DFT results

Within GGA-PBE, FeNiP [Pm] (+2% biaxial strain in the (010) plane, other dimensions held) is found to have a mean distance to the nearest neighbour of 2.263 Å, a shortest distance from Fe to its first shell of neighbours of 2.187 Å and a longest distance from Fe to its first shell of neighbours of 2.747 Å.
Within GGA-PBE, MoTi [Pm-3m, cubic] (lattice parameters set to WMo values) is found to have a mean distance to the nearest neighbour of 2.748 Å and a mean distance from the Ti site to its 8 nearest neighbours of 2.748 Å.
AlTlO2 [Fd-3m, cubic] (lattice parameters set to CsAlO2 values) was studied in GGA-PBEsol, where its mean distance to the nearest neighbour equals 2.160 Å and its mean distance from the Tl site to its 20 nearest neighbours equals 3.426 Å.
Within GGA-PBE, delta-WN [P-6m2, hexagonal] (lattice parameters set to WC values) is found to have a mean distance to the nearest neighbour of 2.208 Å and a mean distance from the N site to its 6 nearest neighbours of 2.208 Å.
Within GGA-PBEsol, Mo4WAs4P [Cm, monoclinic] ((001) plane strained biaxially by +2.4%, remaining dimensions unchanged) is found to have a mean distance to the nearest neighbour of 2.517 Å, a shortest distance from P to its first shell of neighbours of 2.463 Å and a longest distance from P to its first shell of neighbours of 2.523 Å.
Zr2NbO6 [P-3m1, trigonal] ((11-20) plane strained biaxially by +1%, remaining dimensions unchanged) was studied in GGA-PBE, where its mean distance to the nearest neighbour equals 2.195 Å, its shortest distance from Zr to its first shell of neighbours equals 2.215 Å and its longest distance from Zr to its first shell of neighbours equals 2.256 Å.
AlIn2N3 [Imm2, orthorhombic] (-3.6% [001] uniaxial strain, lateral dimensions fixed) was studied in GGA-PBEsol, where its mean distance to the nearest neighbour equals 1.959 Å, its shortest distance from Al to its first shell of neighbours equals 1.865 Å and its longest distance from Al to its first shell of neighbours equals 1.923 Å.
NiHI [P63/mmc] (+1.5% uniaxial strain along [0001], other dimensions held) was studied in GGA-PBE, where its mean distance to the nearest neighbour equals 1.940 Å, its shortest distance from H to its first shell of neighbours equals 1.639 Å and its longest distance from H to its first shell of neighbours equals 1.639 Å.
zinc-blende CdSe [F-43m, cubic] (+0.75% [001]/[110] shear strain) was studied in r²SCAN, where its mean distance to the nearest neighbour equals 2.651 Å, its shortest distance from Cd to its first shell of neighbours equals 2.651 Å and its longest distance from Cd to its first shell of neighbours equals 2.654 Å.
Within PBE+D3(BJ), BiSbSe2I2 [Pmn2_1, orthorhombic] ((010) plane strained biaxially by -2.25%, remaining dimensions unchanged) is found to have a mean distance to the nearest neighbour of 2.868 Å, a shortest distance from Sb to its first shell of neighbours of 2.643 Å and a longest distance from Sb to its first shell of neighbours of 2.761 Å.
Within GGA-PBEsol, SnSe [Fm-3m, cubic] (lattice parameters set to GeSe values) is found to have a mean distance to the nearest neighbour of 2.778 Å and a mean distance from the Sn site to its 6 nearest neighbours of 2.778 Å.
Within GGA-PBE, SnTiCa2O6 [R3m, rhombohedral] (lattice parameters set to Pb2TiSnO6 values) is found to have a mean distance to the nearest neighbour of 2.068 Å.